DFT results

- Rb2Bi2Fe2O7 (P-3m1): PBE+U E_form -1.7 eV per atom